According to r²SCAN, Bi4FeS7 in C2/m, monoclinic has a closest Fe–S contact distance of 2.39 angstrom and a closest Bi–S contact distance of 2.61 angstrom.